Computed values

DFT (r2SCAN) predicts that NTa<sub>3</sub> [R-3c] has a volume of 14.7 Å³ per atom. r²SCAN+rVV10 predicts that BiCsO<sub>2</sub> [C2/c] has a volume of 23.4 Å³ per atom. r²SCAN, of the electrons alone, at long wavelengths predicts that ε-O<sub>5</sub>PV [Cc] has a birefringence of 0.163 and a refractive index of 2.061. DFT (r2SCAN) predicts that CoH<sub>6</sub>MgSr [P4/nmm] has a density of 3.60 g/cm³, an energy above competing phases of 71 meV/atom, a cohesive energy of 2.83 eV/atom and a states at Fermi level of 0.14 per eV per atom. DFT (r2SCAN) predicts that AlAuSe<sub>4</sub>Zn<sub>2</sub> [I-42m] has an electronic permittivity by r2SCAN of 7.28. DFT (r2SCAN) gives V2B2C [R-3m] a largest atomic moment of 0.39 μB, a magnetisation of 0.00 T, a size of the spin polarisation at Fermi level of 0.00 % and a lead of parallel spins over the best other order of -6 meV per magnetic atom. DFT (r2SCAN) gives a (001) slab of O<sub>6</sub>RuSb<sub>2</sub> [P4<sub>2</sub>/mnm] a work function of 4.63 eV. DFT (r2SCAN) predicts that AlCu<sub>5</sub>Ni<sub>2</sub> [P4/mmm] (spin-orbit: if heavy) has a resistivity at 300 K of a square wire 8 nm wide in r2SCAN, with any correction for spin-orbit coupling of 15.4 μΩ cm. DFT (r2SCAN) predicts that a (010) slab of NOP [Pca2<sub>1</sub>] has an ionization energy of 10.38 eV. DFT (r2SCAN) gives B<sub>4</sub>Fe [Pnnm] a shear modulus of 206 GPa and a Young's modulus of 496 GPa. DFT (r2SCAN) predicts that Ba5Bi6O18 [C2/m] has a width of the clear window above the lowest plasmon of 0.47 eV, a width of the hyperbolic range of photon energy of 0.00 eV, a chroma C* of 18, a lightness L* of 33, a redness a* of -9 and a yellowness b* of -16. Boltzmann equation in r²SCAN+U predicts that O<sub>4</sub>PtTi [Cmmm] (temperature: 300) has a mean lattice thermal conductivity at 300 K by the Boltzmann equation in r2SCAN+U of 28.50 W/(m K), a lattice thermal conductivity in its worst direction at 300 K by the Boltzmann equation in r2SCAN+U of 18.33 W/(m K), a ratio of the best direction's lattice thermal conductivity to the worst's at 300 K by the Boltzmann equation in r2SCAN+U of 2.63, a mean width of the phonons, as a share of their frequency, at 300 K by the Boltzmann equation in r2SCAN+U of 1.93 % and a share of the lattice thermal conductivity that is tunnelling between modes at 300 K by the Boltzmann equation in r2SCAN+U of 1.35 %. Boltzmann equation in r²SCAN, with Eu's mass set to 87.6 predicts that EuMgO<sub>8</sub>Si<sub>2</sub>Sr<sub>2</sub> [P2<sub>1</sub>/c] (temperature: 300, mass of: Eu, mass: 87.6) has a mean width of the phonons, as a share of their frequency, at 300 K by the Boltzmann equation in r2SCAN, with one element's mass changed of 3.72 %, a share of the lattice thermal conductivity that is tunnelling between modes at 300 K by the Boltzmann equation in r2SCAN, with one element's mass changed of 41.78 %, a share of the heat-carrying phonons' scattering that is by four-phonon collisions at 300 K by the Boltzmann equation in r2SCAN, with one element's mass changed of 18.7 % and a free path beyond which half of the heat is carried at 300 K by the Boltzmann equation in r2SCAN, with one element's mass changed of 2.9 nm. r²SCAN+U predicts that O<sub>5</sub>Tl<sub>3</sub>V [P4/nmm] has a density of 7.81 g/cm³ and an energy above competing phases of 121 meV/atom. r²SCAN+rVV10 gives SbSc<sub>4</sub>Te<sub>3</sub> [I4/mmm] a formation energy of -1.27 eV per atom. phonons alone in r²SCAN, at 300 K gives C<sub>2</sub>Hf<sub>3</sub>O [C2/m] a mean free path of electrons at 300 K in r2SCAN of 7.2 nm. Boltzmann equation in r²SCAN predicts that Au2InGaTe4 [I-4] has a share of the lattice thermal conductivity that is tunnelling between modes at 300 K by the Boltzmann equation in r2SCAN of 3.02 %, a ratio of the best direction's lattice thermal conductivity to the worst's at 300 K by the Boltzmann equation in r2SCAN of 3.24, a lattice thermal conductivity in its worst direction at 300 K by the Boltzmann equation in r2SCAN of 0.90 W/(m K), a mean width of the phonons, as a share of their frequency, at 300 K by the Boltzmann equation in r2SCAN of 2.68 % and a mean lattice thermal conductivity at 300 K by the Boltzmann equation in r2SCAN of 2.23 W/(m K). r²SCAN+rVV10 predicts that Hg2GeS2 [P-4m2] has a volume of 24.8 Å³ per atom. isotropic Eliashberg theory in r²SCAN predicts that ClNa<sub>4</sub> [R-3m] has a superconducting temperature by isotropic Eliashberg theory in r2SCAN of 0.0 K. hybrid DFT (HSE06) gives PtGe2O6 [P42/mnm] a computed least direct gap of 3.37 eV. r²SCAN+rVV10 predicts that Bi<sub>3</sub>Sm [Pm-3m] (remark: 4f moments left out) has a magnetic moment of 0.00 μB per atom. r²SCAN+rVV10 predicts that rhombohedral HgO<sub>3</sub>Ti [R3c] has a volume of 11.4 Å³ per atom. Eliashberg theory (on r²SCAN's linear response, with PBEsol's spin-orbit correction) predicts that Ca<sub>3</sub>OSb [Pm-3m] (spin-orbit: if heavy) has a coherence length without defects in r2SCAN, with any correction for spin-orbit coupling of 1842 nm and a product of λ and the phonons' mean square energy in r2SCAN, with any correction for spin-orbit coupling of 196 meV². DFT (r2SCAN) gives Tm2O3 [R-3c] a formation energy of -3.95 eV per atom. Experimentally, Tm2O3 (C-type (bcc), Ia-3) has a formation enthalpy of -1889 kJ/mol (298.15 K). DFT (r2SCAN) gives FO<sub>5</sub>Zr<sub>4</sub> [P-42m] a density of 6.72 g/cm³, an energy above competing phases of 147 meV/atom, a cohesive energy of 7.00 eV/atom and a states at Fermi level of 0.08 per eV per atom. hybrid DFT (HSE06) gives BiCd(OH)Te<sub>2</sub>·5H<sub>2</sub>O [Cm] a computed band gap of 1.51 eV. DFT (r2SCAN) predicts that Ir2Al3 [I4/mmm] (remark: the magnetic order is undecided) has a magnetic moment of 0.00 μB per atom. evGW0 predicts that As<sub>3</sub>Be<sub>2</sub>Ge<sub>2</sub>P [C2] has a computed band gap of 1.59 eV. strained cells' levels (r²SCAN, without spin-orbit coupling) predicts that As2Te2Se [R-3m] (temperature: 600, bands: hse06, carriers: electrons, doping: 19) has an electrons' deformation potential of 4.5 eV. DFT (r2SCAN) gives Al<sub>4</sub>MgP<sub>6</sub>Si [P-42<sub>1</sub>m] a volume of 20.6 Å³ per atom. DFT (r2SCAN) gives B5CN4 [I-4m2] a density of 3.35 g/cm³, an energy above competing phases of 164 meV/atom, a cohesive energy of 6.73 eV/atom and a states at Fermi level of 0.05 per eV per atom. DFT (r2SCAN) gives AlInMgO<sub>8</sub>Zn<sub>4</sub> [Pm] a density of 5.34 g/cm³, an energy above competing phases of 24 meV/atom and a cohesive energy of 4.54 eV/atom.